Computed values

DD-PBE0 on HSE06 geometries run on HfZrO4 in Pc, Ta on Hf's site, polar orthorhombic phase, Hf and Zr in alternate (001) planes, charge -2, spin 1/2, about C1 symmetry, nucleus: Zr with 7 O at 2.04 to 2.25 Å, 3.4 Å from the atom with the most spin (remark: hardly checked against measurements for such a metal; this charge is never the stable one; the isotropic part is numerically unsure by about 3 MHz; the isotropic part lacks core polarization) finished: isotropic ⁹¹Zr hyperfine coupling a = -13.7 MHz
DD-PBE0 on HSE06 geometries run on monoclinic ZrO2 in P21/c, Nb on Zr's site next to Sc on Zr's site, charge +1, spin 1/2, about C1 symmetry, nucleus: Zr with 7 O at 2.04 to 2.27 Å, 2.18 Å from the atom with the most spin (remark: a lower, rearranged state exists; the isotropic part is numerically unsure by about 3 MHz; the isotropic part lacks core polarization) finished: isotropic ⁹¹Zr hyperfine coupling a = 9.73 MHz